Calculated properties

4H-SiC (space group #186), phosphorus–carbon complex (P$_{\mathrm{Si}}$–C$_{\mathrm{i}}$), 4H polytype, charge 0, spin 1/2, on the hexagonal site of Si, about Cs symmetry, nucleus: C with 4 Si at 1.85 to 1.91 Å, 2.67 Å from the atom with the most spin, mean of 2 alike by r²SCAN on HSE06 geometries (remark: in a test radical the isotropic part was over 25% off the all-electron value) -> isotropic ¹³C hyperfine coupling a 21.7 MHz, axial ¹³C hyperfine coupling b (A∥ = a + 2b) 2.53 MHz